DFT results

compound, symmetry, case, functional, strain component in the direction normal to (11-20) [%]
hcp copper, -, -2.4% (11-20) biaxial strain, GGA-PBEsol, 2.800
nitratine (NaNO3), R-3c, +0.75% biaxial strain in the (11-20) plane, GGA-PBE, -0.474
InGaN2, P3m1, -1.5% biaxial strain in the (11-20) plane, GGA-PBE, 1.207
hexagonal Mg2Ni, P6222, +2.4% biaxial strain in the (11-20) plane, GGA-PBE, -1.623
Li2CdMn3O8, R-3m, -3% (11-20) biaxial strain, GGA-PBE, 1.477
InGa4AsSb4, R3m, +1% (11-20) biaxial strain, GGA-PBE, -0.580
In3GaN3As, P3m1, +2% biaxial strain in the (11-20) plane, GGA-PBEsol, -2.054
GeSi3, P-6m2, +1.5% (11-20) biaxial strain, GGA-PBEsol, -0.665